Q: What does HSE06 hybrid DFT give for the (010) monoclinic BaAgBiTe3 surface (#11) (4.5 Å thin film)?
A: The CBM depth below vacuum is 3.19 eV.